1. bare molybdenum(110), reaction MoO2Cl2 → MoO2Cl* + Cl* at a full inhibitor layer of butylphosphonic acid (bound by BuPO3H2 → PC4H10O3* + ½ H2; 5.9 per nm²), 1.54 nm² supercell, gas pressure 10 Pa: transition-state theory on rev-vdW-DF2//r²SCAN+rVV10 (remark: not checked against measurements; from a constrained structure, not a true saddle; its electronic state is in doubt; the adsorbed precursor is ionized, so this holds only at about one per cell; the final products' energy is unknown; the inhibitors move aside, over an unknown barrier; with estimated vibrations) log10 of the net rate per site in s⁻¹ at 250 °C, ignoring competing reactions -52.7, log10 of the net rate per site in s⁻¹ at 400 °C, ignoring competing reactions -41.2, log10 of the net rate per site in s⁻¹ at 550 °C, ignoring competing reactions -33.9
2. amorphous Al₂O₃ film surface with an areal OH density of 7.2/nm², reaction [CHO2]* + MoO2Cl2 → Cl* + [CHO2]MoO2Cl* at a full inhibitor layer of HCOOH (bound by HCOOH + OH* → CHO2* + H2O; 4.5 per nm²), slab cell with a surface area of 1.11 nm²: HSE06-D3(BJ)//r²SCAN+rVV10 (remark: not checked against measurements; one patch of a glass that a learned potential made; other bonds change too; the slab has a lower form) ΔE, separated reactants → adsorbed products -0.68 eV
3. cubic gallium antimonide (F4̄3m), shear displacement of 1/2[11̄0] across the (110) slip plane: HSE06 on r²SCAN geometries (remark: not checked against measurements; the cell has little or no gap) unstable SFE with out-of-plane relaxation only 1331 mJ/m²
4. amorphous In-Ga-Zn-O (In:Ga:Zn = 2:1:1), O atom (bonded to 4 In at 2.10 to 2.30 Å), pristine, quenched model 7: HSE06 on r²SCAN geometries (remark: such values missed their lab check; a learned potential made the glass) electric quadrupole coupling constant C_Q of the O-17 nucleus -2.42 MHz
5. amorphous In-Ga-Zn oxide (In:Ga:Zn = 5:1:3), In atom (bonded to 6 O; 3.05 Å from the defect) at interstitial H (charge -1; as H on metal; nearest metals Zn at 1.7 Å, In at 2.0 Å, In at 3.0 Å, Zn at 3.1 Å and In at 3.5 Å): HSE06 on r²SCAN geometries (remark: such values missed their lab check, which had only other elements; a learned potential made the glass; usually not the lowest form at this charge) QCC C_Q for In-115 73 MHz
6. interstitial H in a non-crystalline In-Ga-Zn mixed oxide (In:Ga:Zn = 1:4:1 by moles of metal), N = 174 atoms, sample 3: HSE06 (relaxed in HSE06) + transition-state theory with r²SCAN prefactors (remark: a learned potential made the glass; the activation energy is too high, to judge by measurements) log10 of the effective defect diffusivity in cm²/s at 100 °C, Fermi level at the conduction band minimum, including trapping at charge -1 -19.4, log10 of the effective defect diffusivity in cm²/s at 200 °C, Fermi level at the conduction band minimum, including trapping at charge -1 -15.7, log10 of the effective defect diffusivity in cm²/s at 300 °C, Fermi level at the conduction band minimum, including trapping at charge -1 -13.3, log10 of the effective defect diffusivity in cm²/s at 400 °C, Fermi level at the conduction band minimum, including trapping at charge -1 -11.6
7. gas-phase dissociative electron attachment e⁻ + Hf(NMe2)(OH) → Hf(NMe2) + OH⁻: ωB97M-V//ωB97X-D3(BJ) (remark: not checked against measurements) thermochemical reaction threshold ΔE(0 K) 3.91 eV
8. clean Si(100)-p(2×2) surface with asymmetric dimers, surface Si atom (bonded to 3 Si, and to N of the adsorbate; 0.4 Å below the adsorbate-free surface's top heavy atom) beside intact adsorbed Co(CO)3(NO), 0.85 nm⁻² coverage: PBEsol ΔSCF on r²SCAN+rVV10 geometries (remark: its lab check passed, but had no case like this) binding energy Eb of the silicon 2p3/2 level with respect to the vacuum level of the surface without adsorbates (calibrated to one measured line) 104.66 eV, XPS chemical shift of Si 2p3/2 from the substrate component 0.32 eV
9. tetragonal lanthanum platinum borocarbide (I4/mmm), geometry optimized at the r²SCAN level: HSE06 + Boltzmann transport with a constant mean free path (remark: the same calculation in r2SCAN missed its lab check) ordinary Hall coefficient R0 at 295 K in a weak field parallel to a (negative for electron-like carriers) -1.96 ×10⁻¹⁰ m³/C, RH (ordinary, B → 0, B ∥ c, T = 295 K, negative if electron-like) -3.19 ×10⁻¹⁰ m³/C, directionally averaged low-field Hall coefficient R0 at T = 295 K -2.37 ×10⁻¹⁰ m³/C
10. wurtzite aluminum nitride (P6₃mc), aluminum–nitrogen divacancy, charge -1, spin 1/2, about Cs symmetry, nucleus: Al with 3 N at 1.84 to 1.85 Å, with the most spin, mean of 2 alike: HSE ²⁷Al CQ 20.3 MHz, EFG asymmetry (Vxx − Vyy)/Vzz 0.12, N↑ − N↓ in the atom's Voronoi cell 0.255 electrons, atomic s spin population ρs (PAW sphere) 0.013 electrons, p contribution to the site's PAW-sphere spin magnetisation 0.037 electrons, d contribution to the site's PAW-sphere spin magnetisation 0.008 electrons
11. layered hexagonal (held flat) AlN with Mg on 8.33% of the cation sites and Ti on 8.33% of the cation sites, clamped to the wurtzite phase's (0001) plane at -3% biaxial strain, one quasi-random Al40Mg4Ti4N48 cell: r²SCAN+rVV10 ECN(Al) 3.2, mean interatomic distance from Al to its bonded neighbors 1.766 Å, ECN(Mg) 3.4, mean interatomic distance from Mg to its bonded neighbors 1.888 Å, ECN(Ti) 3.5, mean interatomic distance from Ti to its bonded neighbors 1.836 Å
12. amorphous In-Zn-O with In:Zn = 5:1, In atom (bonded to 5 O; to 6 O without the defect; 2.33 Å from the defect) at an O vacancy (charge 0; the missing O was bonded to 4 In; nearest metals In at 2.0 Å, In at 2.1 Å, In at 2.3 Å, In at 2.4 Å and In at 3.5 Å): HSE06 on r²SCAN geometries (remark: such values missed their lab check, which had only other elements; a learned potential made the glass; it may ionize in a larger cell) QCC C_Q for In-115 221 MHz
13. gaseous [V(NH2)4]2: ωB97M-V//PBE0-D3(BJ) (remark: spin-contaminated; a ground state's spin is unsure) multiplicity of the most stable spin state 1
14. Sc-doped, O-deficient anatase TiO₂ (2 Sc_Ti + 1 V_O in 16 f.u.), most stable configuration found, fully relaxed cell: HSE06 on r²SCAN+rVV10 geometries (remark: the same calculation in r2SCAN+rVV10 missed its lab check; the rutile cell can't hold a distortion that may lower it; these methods wrongly put other TiO2 phases below rutile) relative energy (rutile = 0) -72.7 meV per formula unit
15. clean (0001) surface of ruthenium, surface Ru atom (bonded to 9 Ru, and to C and Al of the adsorbate; 0.1 Å above the adsorbate-free surface's top heavy atom; one of 2 alike) beside the adsorbed product of the step AlMe3 → AlMe2* + Me*, 0.99 nm⁻² coverage: r²SCAN ΔSCF on r²SCAN+rVV10 geometries (remark: its lab check passed, but had no case like this; the product may have lower forms) Ru 3d5/2 core-level binding energy (CLBE, Fermi-level reference, aligned to one measured peak) 279.73 eV, XPS chemical shift of Ru 3d5/2 from the substrate component -0.26 eV, Ru 3d5/2 initial-state shift vs. the substrate line -0.27 eV, screening component of the substrate-referenced ruthenium 3d5/2 binding-energy shift 0.01 eV
16. gas-phase silylation reaction NiCl₂ + Si₂H₆ → Ni(SiH₃)Cl + SiH₃Cl: CCSD(T)//ωB97X-D3(BJ) (remark: not checked against measurements; a large T1 diagnostic) ΔrH(298 K) 46.4 kJ mol⁻¹
17. orthorhombic hafnia (Pca2₁), N incorporated on the O sublattice, 4a site, nearest neighbours 3 Hf + 1 O, d_avg = 2.21 Å: r²SCAN with HSE06 band edges (remark: the host's gap may be too narrow; this method missed its lab check) E(4+/3+) - E_VBM 0.79 eV, E_CBM - E(4+/3+) 5.29 eV, E(3+/2+) - E_VBM 1.29 eV, E_CBM - E(3+/2+) 4.79 eV, E(2+/0) - E_VBM 1.58 eV, E_CBM - E(2+/0) 4.51 eV
18. amorphous In-Ga-Zn-O (In:Ga:Zn = 2:3:1), O vacancy holding one H (charge 0; as H on metal; the missing O was bonded to 1 In, 1 Ga and 1 Zn; nearest metals In at 1.9 Å, Zn at 2.1 Å, Ga at 2.3 Å, In at 3.3 Å and In at 3.4 Å): LAK on r²SCAN geometries (remark: not checked against measurements; a learned potential made the glass; it may ionize in a larger cell; this form is never the stable one in HSE06) RMS field spread σB of the whole In, Ga and H EPR hyperfine pattern about its center of gravity 149.6 mT, standard deviation of the full EPR spectrum due to In, Ga and H hyperfine splittings excluding the largest-contributing nucleus 40.6 mT, participation ratio (PR) of the spin density as a fraction of a roughly 170-atom cell 0.024
19. the gas-phase addition WOCl4 + HCl → W(OH)Cl5: CCSD(T)//ωB97X-D3(BJ) (remark: not checked against measurements; its basis overbinds saddles with such heavy atoms, so the barrier is probably too low) activation enthalpy at 298 K relative to the separated reactants on the singlet surface 95.7 kJ mol⁻¹
20. HCN/Rh(211) adsorption system: RPBE//rev-vdW-DF2 (remark: the same calculation in rev-vdW-DF2 missed its lab check on binding energies) free energy of adsorption with harmonic vibrational contributions at 200 °C and 10 Pa -0.05 eV, free energy of adsorption with harmonic vibrational contributions at 300 °C and 10 Pa 0.21 eV, free energy of adsorption with harmonic vibrational contributions at 400 °C and 10 Pa 0.47 eV
21. Ca-substituted rutile TiO₂ (16-f.u. supercell, 1 Ca_Ti, 1 oxygen vacancy), lowest arrangement found, stress-free, space group Fmm2, the ideal rutile cell's axes a ≤ b: LDA (remark: not checked against measurements; the rutile cell can't hold a distortion that may lower it; the cell is polar, so this may be a frozen ferroelectric's response; undoped rutile TiO2 comes out much too soft; includes local shifts around the defects) P_ionic from formal oxidation states 10.7 μC/cm²
22. the gas-phase ion-pair formation e⁻ + Se(vinyl)2 → Se(vinyl)⁻ + C2H3⁺ + e⁻: CCSD(T)//ωB97X-D3(BJ) (remark: not checked against measurements) thermochemical reaction threshold ΔE(0 K) 9.57 eV
23. the gas-phase dissociative ionization e⁻ + 1,4-C6H4F2 → C6H4F (SMILES Fc1cc[c]cc1) + F⁺ + 2 e⁻, parent molecule: 1,4-difluorobenzene: r²SCAN-D4//ωB97X-D3(BJ) thermochemical reaction threshold ΔE(0 K) 22.82 eV
24. Mo in place of one Ir atom 1.8 Å below the Ir(100) surface: r²SCAN+rVV10 on rescaled rev-vdW-DF2 geometries (remark: the same calculation in rev-vdW-DF2 missed its lab check on pure metals; the real surface reconstructs, unlike this one) substitution energy E_sub (Mo on the Ir site, elemental solid reference states) -1.47 eV, E_seg (vs. equivalent site 3.8 Å deep, negative when this site is preferred) -0.48 eV
25. dissociative (e,2e) reaction of gas-phase AsO₂Cl leading to neutral AsOCl and the O⁺ ion: B2GP-PLYP-D3(BJ)//ωB97X-D3(BJ) (remark: not checked against measurements) thermochemical reaction threshold ΔE(0 K) 16.41 eV
26. amorphous InGaZnO4 of low density (5.24 g/cm³), O atom (bonded to 2 In, 1 Ga and 1 Zn at 1.93 to 2.39 Å), defect-free, quenched sample 1: LAK on r²SCAN geometries (remark: such values missed their lab check; a learned potential made the glass) electric quadrupole coupling constant C_Q of the O-17 nucleus 2.40 MHz
27. additional copper atom in the amorphous Ta₃N₅ matrix, charge state +1, EF at midgap, averaged over the lowest-energy site of each cell: PBEsol on r²SCAN geometries (remark: not checked against measurements; a learned potential made the glass) dissolution energy relative to bulk Cu -0.51 eV, solution energy relative to a free copper atom -4.59 eV
28. gaseous Ru(OAc), name: (acetato)ruthenium: PBE0-D3(BJ)//ωB97X-D3(BJ) relative electronic energy of the doublet state (quartet = 0) 0.43 eV
29. Ge-doped ZnO (P63mc, 2.78% of Zn sites substituted, 1.2×10²¹ cm⁻³), neutral dopants in a periodic supercell, undoped r2SCAN lattice parameters: r²SCAN (remark: the same calculation in HSE06 missed its lab check) change in the electron optical mass on including SOC (rigid bands of the undoped host filled with as many electrons) 0.0 %
30. amorphous Ga-Zn-O with Ga:Zn = 1:5, O atom (bonded to 1 Ga and 2 Zn; 3.06 Å from the defect) at interstitial H (charge +1; as a hydroxyl; nearest metals Zn at 2.4 Å, Zn at 2.6 Å, Zn at 2.6 Å, Zn at 3.0 Å and Ga at 3.0 Å): LAK on r²SCAN geometries (remark: such values missed their lab check; a learned potential made the glass) electric quadrupole coupling constant C_Q of the O-17 nucleus -4.19 MHz
31. rutile titanium dioxide, F incorporated on the O sublattice paired with F incorporated on the O sublattice, net charge +2 e: r²SCAN (remark: such values missed their lab check, which had only other elements) Ti 2p ΔBE (initial state, defective minus perfect crystal, 2-atom average at 2.4 Å from the defect center) -0.08 eV, Ti 2p ΔBE (initial state, defective minus perfect crystal, 4-atom average at 2.9 Å from the defect center) -0.03 eV
32. elementary step SiCl₂CH₃* → CH₃* + SiCl₂* on Si-terminated RhSi(011) in the MnP structure (b < a < c setting): harmonic transition-state theory on optB88-vdW//rev-vdW-DF2 (remark: the same calculation in rev-vdW-DF2 missed its lab check on barriers) base-10 logarithm of the forward reaction rate constant in s⁻¹ at 200 °C 2.9, base-10 logarithm of the forward reaction rate constant in s⁻¹ at 300 °C 4.6, base-10 logarithm of the forward reaction rate constant in s⁻¹ at 400 °C 5.8, log10 of the backward rate constant in site⁻¹ s⁻¹ at 300 °C and unit coverages -0.2